{"compound": "InI", "space_group": "Cmcm, #63", "method": "QSGW with the vertex", "QP energy gap at the vertex-corrected QSGW level [eV]": 2.02, "minimum vertical gap Eg,dir at the vertex-corrected QSGW level [eV]": 2.17}
{"compound": "KTa2Te4", "space_group": "C2/m", "system": "element: Te", "method": "r2SCAN, with a core hole", "mean Te 3d5/2 core-level binding energy from core-hole calculations [eV]": 572.06, "range of Te 3d5/2 core-level binding energies across sites [eV]": 0.12}
{"compound": "HfZr2Ir3", "space_group": "Cmcm", "method": "Meep, on r2SCAN", "wire-grid polarizer extinction ratio at 365 nm [dB]": 34.4, "WGP transmission T (λ = 365 nm) [%]": 64}
{"compound": "Ga4Co5Mn", "space_group": "P4/mmm, #123", "system": "(105) face", "method": "r2SCAN", "vacuum work function [eV]": 4.52}
{"compound": "RbCa2Nb3O10", "space_group": "P4/mmm", "method": "r2SCAN", "calculated E_gap [eV]": 2.09}
{"compound": "VLiO3", "space_group": "R-3, #148", "method": "phonons at Γ and the response to a field (r2SCAN)", "static dielectric constant εs (AMSET input)": 23.4, "effective polar phonon frequency in energy units [meV]": 75}
{"compound": "OsY2C2", "space_group": "Pnma, #62", "method": "r2SCAN", "total magnetic moment per atom [μB/atom]": 0.00}
{"compound": "ScCu6O8", "space_group": "Fm-3m, #225", "method": "r2SCAN+U", "remark": "the magnetic order is undecided", "total magnetic moment per atom [μB/atom]": 0.07}
{"compound": "CuHg2AlTe4", "space_group": "I-42m", "method": "r2SCAN+rVV10", "mass density [g/cm3]": 6.79, "energy above the lowest-energy combination of other phases [meV atom⁻¹]": 7, "cohesive energy of the solid [eV atom⁻¹]": 2.69}
{"compound": "Al2Ir3Ti", "space_group": "P-3m1, #164", "system": "(11-20) face", "method": "r2SCAN", "vacuum work function [eV]": 4.92}
{"compound": "Bi2LaO4Cl", "space_group": "P4/mmm, #123", "system": "temperature: 300, mass of: Cl, mass: 126.9", "method": "Boltzmann equation in r2SCAN+rVV10, with Cl's mass set to 126.9", "off-diagonal share of the phonon thermal conductivity at room temperature from r2SCAN Boltzmann transport with one atomic species assigned a different mass [%]": 3.79, "r2SCAN BTE 4ph share of heat-carrying phonon scattering at room temperature with mass substitution on one element [%]": 13.3, "mean free path above which phonons carry half of the heat at room temperature (Boltzmann transport equation, r²SCAN, altered mass for one element) [nm]": 13.7, "a-axis lattice thermal conductivity κ_lat at room temperature with mass substitution on one element (r2SCAN, phonon BTE) [W/m-K]": 7.38, "b-axis lattice thermal conductivity at room temperature (BTE, r2SCAN) with the atomic mass of one element changed [W/m-K]": 7.38, "phonon thermal conductivity in the c direction at room temperature from the BTE with r2SCAN force constants and one element assigned a different mass [W/m-K]": 1.66}
{"compound": "ZrGeTe3", "space_group": "Pnma, #62", "method": "r2SCAN+rVV10", "mass density [g/cm3]": 5.69, "energy above the lowest-energy combination of other phases [meV atom⁻¹]": 57, "cohesive energy of the solid [eV atom⁻¹]": 4.11}